| compound | case | method | remark | computed doping-induced band gap change between the host-like band edges [eV] |
|---|---|---|---|---|
| rutile GeO2 (P42/mnm) doped with F on 3.12% of the O sites (2.2×10²¹ cm⁻³) | periodic array of neutral dopants, at the undoped r2SCAN lattice, no spin-orbit coupling | TASK on r2SCAN geometries | the same calculation in HSE06 missed its lab check | -0.100 |
| SiGe:V (F-43m, [V] = 1.5×10²¹ cm⁻³, 6.25% of the Si sublattice) | ordered alloy, periodic array of neutral dopants, at the undoped r2SCAN lattice, no spin-orbit coupling | LAK on r2SCAN geometries | the same calculation in HSE06 missed its lab check | 0.162 |